First-principles data

ZnSiN2 (zinc silicon nitride) (P3m1) was studied in GGA-PBEsol, where its lattice constant a equals 3.044 Å, its lattice constant c equals 5.210 Å, its density equals 4.825 g/cm³ and its mean distance to the nearest neighbour equals 1.781 Å. Within GGA-PBE, SnSiO4 (Pmn21) (+0.5% biaxial strain in the (001) plane) is found to have a lattice constant a of 3.001 Å, a lattice constant b of 9.231 Å, a lattice constant c of 4.450 Å, a density of 5.679 g/cm³, a mean distance to the nearest neighbour of 1.875 Å and a shortest distance from O to its first shell of neighbours of 1.782 Å. Within GGA-PBEsol, FePtPdNi (Pmmm) (-3% biaxial strain in the (010) plane) is found to have a lattice constant a of 3.511 Å, a lattice constant b of 3.916 Å, a lattice constant c of 3.693 Å, a density of 13.61 g/cm³, a mean distance to the nearest neighbour of 2.548 Å and a shortest distance from Pt to its first shell of neighbours of 2.548 Å. Within r²SCAN, Ba3ZrTi2O9 (Cmm2) is found to have a lattice constant a of 5.719 Å, a lattice constant b of 17.16 Å, a lattice constant c of 4.172 Å, a density of 6.026 g/cm³, a mean distance to the nearest neighbour of 2.117 Å and a shortest distance from Zr to its first shell of neighbours of 2.070 Å. TaNbMoP3 (P3m1) (-1% biaxial strain in the (0001) plane) was studied in GGA-PBEsol, where its lattice constant a equals 3.228 Å, its lattice constant c equals 9.876 Å, its density equals 8.619 g/cm³, its mean distance to the nearest neighbour equals 2.476 Å, its shortest distance from Ta to its first shell of neighbours equals 2.507 Å and its longest distance from Ta to its first shell of neighbours equals 2.510 Å. Within GGA-PBE, Bi4O4SeTe (C2/m) is found to have a lattice constant a of 13.24 Å, a lattice constant b of 3.976 Å, a lattice constant c of 7.952 Å, a density of 9.187 g/cm³, a mean distance to the nearest neighbour of 2.549 Å and a β of the conventional cell of 107.1 °. Within GGA-PBE, epsilon-FeSi-type nickel monosilicide is found to have a lattice constant a of 4.519 Å, a density of 6.247 g/cm³ and a mean distance to the nearest neighbour of 2.365 Å. In the lab, NiSi (B31 (MnP type), Pnma) shows a density of 5.86 g/cm³. Within GGA-PBE, TaNiSi (Pnma) is found to have a lattice constant a of 6.212 Å, a lattice constant b of 3.692 Å and a lattice constant c of 7.068 Å.